First-principles data

r²SCAN on HSE06 geometries predicts that a F substitutional on O paired with a Cl substitutional on O in baddeleyite (ZrO2) (charge +1, spin 1/2, on the O site with 3 Zr at a mean 2.09 Å and the O site with 3 Zr at a mean 2.09 Å, about C1 symmetry, nucleus: Zr with 7 O at 2.05 to 2.28 Å, 3.18 Å from the atom with the most spin) has a net spin on the atom (in its Voronoi cell) of 0.117 electrons. DFT-HSE06 predicts that a vanadium substitutional on Si paired with a F substitutional on C in 4H-SiC (4H polytype, charge +2, spin 1, on the hexagonal site of C and the quasi-cubic site of Si, about C1 symmetry, nucleus: Si with 4 C at 1.87 to 1.90 Å, 3.14 Å from the atom with the most spin, mean of 2 alike) has a net spin on the atom (in its Voronoi cell) of 0.010 electrons, a net s spin on the atom (in its PAW sphere) of 0.003 electrons and a net p spin on the atom (in its PAW sphere) of 0.005 electrons. PBEsol on HSE06 geometries predicts that a Ti substitutional on Hf paired with an Al substitutional on Hf in monoclinic HfO2 (charge 0, spin 1/2, about C1 symmetry, nucleus: Hf with 7 O at 2.04 to 2.26 Å, 3.65 Å from the atom with the most spin) (remark: a lower, rearranged state exists) has a net spin on the atom (in its Voronoi cell) of -0.002 electrons. r²SCAN on HSE06 geometries gives a W substitutional on Hf paired with an Al substitutional on Zr in ordered Hf0.5Zr0.5O2 (Pc, monoclinic) (polar orthorhombic phase, Hf and Zr in alternate (001) planes, charge -2, spin 3/2, about C1 symmetry, nucleus: W with 6 O at 2.08 to 2.24 Å, part of the defect and with the most spin) a net spin on the atom (in its Voronoi cell) of 2.145 electrons.